Simulation summary

Crystal, Case, Theory, Result
second intermediate in the aqueous cleavage of the Si-N bond of Si(NH2)2-NH in the ring Si(NH2)2NH(SiH2NH)2 (a cluster model of silicon nitride) by HF2⁻, "3 further explicit waters, etchant at 1 mol/L, associative path; at this point: adduct", B3LYP-D4/C-PCM, silicon–nitrogen separation along the bond to the leaving group 1.991 Å; internuclear separation R(Si–F) of the new bond 1.720 Å; angle between the newly bound group and the leaving group at the reaction center 175 degrees
first TS on the Si-N cleavage pathway for OH⁻ attack on the silicon nitride model cluster Si(NHSiH3)(NH2)2-NHSiH3 (solvent: water), "3 further explicit waters, etchant at 1 mol/L, associative path; at this point: Si-O forms", B3LYP-D4/C-PCM, silicon–nitrogen separation along the bond to the leaving group 1.731 Å; absolute value of the imaginary frequency 138 1/cm; internuclear distance of the nascent Si–O bond 2.527 Å; angle between the forming bond and the leaving-group bond 77 degrees